First-principles data

Compound	System	Theory	Change in zero-point energy from the separated reactants to the product [eV]
hydroxylated bixbyite In₂O₃(111) surface with a bridging OH density of 3.4 nm⁻²	reaction O-InMe2* + O3 → O-InMe(OOOMe)* (oxidant's insertion; following O-H* + InMe3 → O-InMe2* + CH4; the grafted In is bonded to one O and one OH of the surface), cell cross-section 1.78 nm² parallel to the surface	r2SCAN+rVV10	0.17